DFT results

Task: estimate the HSE06+D3(BJ) result for C10H10I4N2Zn (space group P2_1/c) (remark: doubtful: the cell isn't fully relaxed).
Answer: calculated band gap 2.11 eV